Calculated properties

Compound	Space group	Method	Theoretical band gap [eV]
YbCN2	Pnma, No. 62	hybrid DFT (HSE06)	2.43
radium copper oxide (RaCu2O4)	I41/a, No. 88	hybrid DFT (HSE06)	2.12
silver scandium tin selenide (AgScSnSe3)	Cmcm, No. 63	DFT (r2SCAN)	0.95
KYP2O7	Cmcm	hybrid DFT (HSE06)	7.11
NpCm2N4	Pbam, No. 55	DFT (r2SCAN)	0.21
LaSc2In3	P4/mmm	DFT (r2SCAN)	0.00
Ca4Mn2Al2O11	Fmmm	hybrid DFT (HSE06)	1.07
protactinium zirconium selenide (Pa2ZrSe6)	C2/m, No. 12	r²SCAN+rVV10	0.00